Simulation summary

Li2KSbSe4 (I-42m, #121), Bi-on-Se substitution, 1 of 16 replaced by PBEsol → calculated widest DOS gap near the Fermi level E_F 0.973 eV, calculated energy gap between occupied and unoccupied states 0.000 eV
B-Ta2O5, Ir-on-Ta substitution, 1 of 8 replaced by DSH → calculated widest DOS gap near the Fermi level E_F 2.788 eV, calculated energy gap between occupied and unoccupied states 2.788 eV, total magnetization of the cell 2 Bohr magnetons [experiment: undoped Ta2O5 (phase not stated): band gap = 3.9 eV]
Ag2CrGaF8 (Cmmm), neutral Ag vacancy, 24-atom cell by r²SCAN+rVV10 → calculated widest DOS gap near the Fermi level E_F 2.495 eV, calculated energy gap between occupied and unoccupied states 0.000 eV
SiTe (Cmc21, #36), Sn-on-Si substitution, 1 of 24 replaced by DD-RSH-CAM → calculated widest DOS gap near the Fermi level E_F 0.983 eV, calculated energy gap between occupied and unoccupied states 0.983 eV [experiment: undoped SiTe (amorphous): optical gap = 1.24 eV (mobility edge to mobility edge transition, pump-probe reflectivity)]
ZnCa2O3 (Immm, #71), neutral missing O atom (site 1 of 2), calculated in a cell of 30 atoms by r²SCAN+D3(BJ) → calculated widest DOS gap near the Fermi level E_F 1.785 eV, calculated energy gap between occupied and unoccupied states 1.118 eV
GaRbBr6 (P1, #1) by HSE06 → calculated widest DOS gap near the Fermi level E_F 3.464 eV, calculated energy gap between occupied and unoccupied states 3.464 eV
UBaO4 (Pbcm, #57), Sr-on-Ba substitution, 1 of 4 replaced by DD-r²SCANH → calculated widest DOS gap near the Fermi level E_F 4.874 eV, calculated energy gap between occupied and unoccupied states 4.874 eV
BeCdSe2 (Pna21) by r²SCAN+D3(BJ)-ATM → calculated widest DOS gap near the Fermi level E_F 2.385 eV, calculated energy gap between occupied and unoccupied states 2.385 eV
Bi2S2Se, neutral missing Bi atom in a sheet, calculated in a cell of 35 atoms by PBEsol → calculated widest DOS gap near the Fermi level E_F 1.181 eV, calculated energy gap between occupied and unoccupied states 0.000 eV
Pb3SnS4 (R-3m) by HISS → calculated widest DOS gap near the Fermi level E_F 0.690 eV, calculated energy gap between occupied and unoccupied states 0.690 eV
Ca2B2SiO7 (P-421m, #113) by HSE06 → calculated widest DOS gap near the Fermi level E_F 7.753 eV, calculated energy gap between occupied and unoccupied states 7.753 eV
Cs2Sr2AsSb (P4mm), neutral Cs vacancy (14-fold site), 24-atom cell by r2SCAN → calculated widest DOS gap near the Fermi level E_F 1.581 eV, calculated energy gap between occupied and unoccupied states 0.000 eV